First-principles data

- Mo(N(CH3)2)4 adsorbed on Mo(110) precovered with 1.7 N(CH3)2 per nm², 1.75 nm² cell: rev-vdW-DF2 (remark: this method missed its lab check on clean surfaces; an adsorbed state may be short-lived) ΔΔE_ads vs. clean surface (positive = weaker binding) 0.38 eV
- MoF6 adsorbed on Si-terminated tetragonal MoSi2(112) precovered with 16.9 Si per nm², 1.24 nm² cell: r2SCAN+rVV10//rev-vdW-DF2 (remark: the same calculation in rev-vdW-DF2 missed its lab check on clean surfaces; the layer rearranges into a lower form than its reference; a ligand has nearly left the adsorbed molecule; the layer has a lower arrangement that the search missed) ΔΔE_ads vs. clean surface (positive = weaker binding) 0.31 eV
- Rh(CH2CHCH2)3 adsorbed on the Rh(111) surface precovered with 12.7 × 10^14 H atoms/cm², 1.57 nm² cell: r2SCAN+rVV10//rev-vdW-DF2 (remark: the same calculation in rev-vdW-DF2 missed its lab check on clean surfaces; it may split as it lands; the slab's lower magnetic state isn't used) ΔΔE_ads vs. clean surface (positive = weaker binding) 0.16 eV
- CO2 adsorbed on Ru(10-15) precovered with 8.9 O per nm², 1.35 nm² cell: rev-vdW-DF2 (remark: this method missed its lab check on clean surfaces; the search may have missed a lower arrangement of the layer; it binds differently on the clean surface) ΔΔE_ads vs. clean surface (positive = weaker binding) 0.85 eV
- Si3H8 adsorbed on Si-terminated TaSi2(10-12) precovered with 9.2 Cl per nm², 1.53 nm² cell: RPBE//rev-vdW-DF2 (remark: the same calculation in rev-vdW-DF2 missed its lab check on clean surfaces; the surface itself rearranges; it may split as it lands; an adsorbed state may be short-lived; may include a further rebuilding of the surface; the layer is metastable; it binds differently on the clean surface) ΔΔE_ads vs. clean surface (positive = weaker binding) 0.33 eV
- Al(CH3)3 adsorbed on Al-terminated θ-CuAl2(001) precovered with 2.2 hfac per nm², 1.83 nm² cell, hfac: hexafluoroacetylacetonate: RPBE//rev-vdW-DF2 (remark: the same calculation in rev-vdW-DF2 missed its lab check on clean surfaces; the layer rearranges into a lower form than its reference; the search may have missed a lower arrangement of the layer; the clean surface's cell may differ in width; it binds differently on the clean surface) ΔΔE_ads vs. clean surface (positive = weaker binding) 0.43 eV
- Si2Cl6 on Si-terminated CoSi2(111) with 2.7 Co atoms per nm² preadsorbed, 1.12 nm² cell: RPBE//rev-vdW-DF2 (remark: the same calculation in rev-vdW-DF2 missed its lab check on clean surfaces; it binds differently on the clean surface) ΔΔE_ads vs. clean surface (positive = weaker binding) 0.01 eV
- Ni(iPr-amd)2 adsorbed on Al/Ni-terminated NiAl(110) precovered with 8.5 H per nm², 1.64 nm² cell, iPr-amd: N,N'-diisopropylacetamidinate: optB88-vdW//rev-vdW-DF2 (remark: the same calculation in rev-vdW-DF2 missed its lab check on clean surfaces; it binds differently on the clean surface) ΔΔE_ads vs. clean surface (positive = weaker binding) 0.90 eV
- AlH3(N(CH3)3) adsorbed on Al-terminated RuAl(100) precovered with 16.7 O per nm², 1.07 nm² cell: RPBE//rev-vdW-DF2 (remark: the same calculation in rev-vdW-DF2 missed its lab check on clean surfaces; the surface itself rearranges; the layer rearranges into a lower form than its reference; an adsorbed state may be short-lived; it may split as it lands; the layer has a lower arrangement that the search missed; it binds differently on the clean surface) ΔΔE_ads vs. clean surface (positive = weaker binding) 1.42 eV
- H atom adsorbed on Ir(111) at an O precoverage of 5.0 nm⁻², 1.61 nm² cell: RPBE//rev-vdW-DF2 (remark: the same calculation in rev-vdW-DF2 missed its lab check on clean surfaces; the clean surface's cell may differ in width) ΔΔE_ads vs. clean surface (positive = weaker binding) 0.13 eV
- atomic I adsorbed on Ni/Si-terminated NiSi(111) precovered with 1.9 (Cp) per nm², 1.54 nm² cell: RPBE//rev-vdW-DF2 (remark: the same calculation in rev-vdW-DF2 missed its lab check on clean surfaces; the clean surface's cell may differ in width) ΔΔE_ads vs. clean surface (positive = weaker binding) -0.08 eV
- Co(acac)2 adsorbed on Al/Co-terminated CoAl(110) precovered with 5.0 CH3 per nm², 1.6 nm² cell, acac: acetylacetonate: optB88-vdW//rev-vdW-DF2 (remark: the same calculation in rev-vdW-DF2 missed its lab check on clean surfaces; it binds differently on the clean surface) ΔΔE_ads vs. clean surface (positive = weaker binding) 1.22 eV